Formula & Case & Theory & Remark & Result \\
\hline
CH$_3$CH(CH$_3$)OH* dissociation to CH$_3$CH(CH$_2$)OH* + H* on PF$_3$/Ir(111) with 2.9 PF$_3$ species/nm² & in-plane cell area 1.03 nm² & harmonic transition-state theory on optB88-vdW//rev-vdW-DF2 & the same calculation in rev-vdW-DF2 missed its lab check on clean surfaces' barriers; any barrier to entering the layer is left out; may be too fast, as any rise to the separated fragments isn't counted & log10 γ (reaction probability per gas-phase collision with the surface, no blocking by the layer, 300 °C) -2.3 \\
formation of CH$_3$CC* and H* from CH$_3$CCH* on the Al/Ni-terminated NiAl(110) slab with Al(CH$_3$) preadsorbed at a surface density of 5.3 nm⁻² & in-plane cell area 0.94 nm² & harmonic transition-state theory on rev-vdW-DF2 & this method missed its lab check on clean surfaces' barriers; the layer rearranges into a higher form than its reference, and a lower one may exist; any barrier to entering the layer is left out & log10 γ (reaction probability per gas-phase collision with the surface, no blocking by the layer, 300 °C) -2.1 \\
the reaction CH3CH(CH3)OH* → CH3CH(CH2)OH* + H* on Ru(0001) precovered with 1.3 cod per nm² & 1.59 nm² cell, cod: 1,5-cyclooctadiene & harmonic transition-state theory on optB88-vdW//rev-vdW-DF2 & the same calculation in rev-vdW-DF2 missed its lab check on clean surfaces' barriers; any barrier to entering the layer is left out; may be too fast, as any rise to the separated fragments isn't counted & log10 γ (reaction probability per gas-phase collision with the surface, no blocking by the layer, 300 °C) -3.9 \\
reaction SiF$_3$N(CH$_3$)$_2$* → N(CH$_3$)$_2$* + SiF$_3$* on Si-terminated PtSi(011) (axes b < a < c) & - & harmonic transition-state theory on r2SCAN+rVV10//rev-vdW-DF2 & the same calculation in rev-vdW-DF2 missed its lab check on barriers & log₁₀ of the surface reaction probability per collision from the gas phase at 300 °C -0.2 \\
the reaction Mo(C6H6)2* → Mo(cyclo[CCHCHCHCHCH])(C6H6)* + H* on Mo(321) precovered with 10.8 H per nm² & 1.67 nm² cell & harmonic transition-state theory on r2SCAN+rVV10//rev-vdW-DF2 & the same calculation in rev-vdW-DF2 missed its lab check on clean surfaces' barriers; may be too fast, as any rise to the separated fragments isn't counted & log10 γ (reaction probability per gas-phase collision with the surface, no blocking by the layer, 300 °C) 0.0 \\
surface step Rh(acac)3* → Rh(CH$_3$C(O)CHC(CH$_2$)O)(acac)2* + H* on a slab of Rh(111) carrying 3.2 preadsorbed C$_2$H$_5$ per nm² & 1.57 nm² cell, acac: acetylacetonate & harmonic transition-state theory on rev-vdW-DF2 & this method missed its lab check on clean surfaces' barriers; any barrier to entering the layer is left out; may be too fast, as any rise to the separated fragments isn't counted & log10 γ (reaction probability per gas-phase collision with the surface, no blocking by the layer, 300 °C) -0.1 \\
surface reaction Si$_3$H$_8$* → SiH$_3$SiH$_2$SiH$_2$* + H* on CsCl-type RuSi (110), Ru/Si-terminated, carrying 12.3 F per nm² beforehand & in-plane cell area 0.97 nm² & harmonic transition-state theory on r2SCAN+rVV10//rev-vdW-DF2 & the same calculation in rev-vdW-DF2 missed its lab check on clean surfaces' barriers; the layer has a lower arrangement that the search missed; the surface itself rearranges; counts from the reactant's rearranged layer; may include a further rebuilding of the surface & log10 γ (reaction probability per gas-phase collision with the surface, no blocking by the layer, 300 °C) 0.0 \\
WSi$_2$(112) surface reaction SiCl$_4$* → SiCl$_3$* + Cl* (tetragonal structure, Si-terminated slab, 4.8 at./nm² of preadsorbed Cl) & in-plane cell area 1.24 nm² & harmonic transition-state theory on RPBE//rev-vdW-DF2 & the barrier may be too high, as the path starts above the reactants' lowest state; the surface itself rearranges; the layer rearranges into a higher form than its reference, and a lower one may exist & log10 γ (reaction probability per gas-phase collision with the surface, no blocking by the layer, 300 °C) -31.8 \\
the reaction Cu(hfac)(cod)* → Cu(hfac)* + cod* on Al-terminated θ-CuAl2(001) precovered with 15.9 Al per nm² & 1.83 nm² cell, cod: 1,5-cyclooctadiene, hfac: hexafluoroacetylacetonate & harmonic transition-state theory on RPBE//rev-vdW-DF2 & the saddle has no imaginary mode on a rigid slab; the surface itself rearranges; may be too fast, as any rise to the separated fragments isn't counted & log₁₀ of the surface reaction probability per collision from the gas phase at 300 °C -4.1 \\
the reaction MoF6* → MoF5* + F* on Si-terminated tetragonal MoSi2(112) precovered with 4.8 I per nm² & 1.24 nm² cell & harmonic transition-state theory on r2SCAN+rVV10//rev-vdW-DF2 & the same calculation in rev-vdW-DF2 missed its lab check on clean surfaces' barriers; the surface itself rearranges; the layer rearranges into a higher form than its reference, and a lower one may exist; any barrier to entering the layer is left out; may be too fast, as any rise to the separated fragments isn't counted & log10 γ (reaction probability per gas-phase collision with the surface, no blocking by the layer, 300 °C) 0.0 \\
TiBr$_4$* → TiBr$_3$* + Br* step on Al-terminated Al$_3$Ti(110) at a CH$_3$CH(CH$_2$)CH$_3$ precoverage of 3.6 nm⁻² & in-plane cell area 1.4 nm² & harmonic transition-state theory on optB88-vdW//rev-vdW-DF2 & the same calculation in rev-vdW-DF2 missed its lab check on clean surfaces' barriers; the layer rearranges into a higher form than its reference, and a lower one may exist; may be too fast, as any rise to the separated fragments isn't counted & log10 γ (reaction probability per gas-phase collision with the surface, no blocking by the layer, 300 °C) -8.8 \\
SiH$_3$Cl* → SiH$_2$Cl* + H* step on Si-terminated NiSi$_2$(111) at a CH$_2$CHCH$_2$ precoverage of 5.2 nm⁻² & in-plane cell area 1.15 nm² & harmonic transition-state theory on RPBE//rev-vdW-DF2 & the layer has a lower arrangement that the search missed; the surface itself rearranges; the layer rearranges into a higher form than its reference, and a lower one may exist; the search may have missed a lower arrangement of the layer & log10 γ (reaction probability per gas-phase collision with the surface, no blocking by the layer, 300 °C) -24.6 \\